DFT results

GaSi3C3N (Pm) / r2SCAN (remark: without LO-TO splitting) / ω_max(Γ) 854 1/cm
SnInSbSe (R3m) / r²SCAN+rVV10 (remark: without LO-TO splitting) / ω_max(Γ) 170 1/cm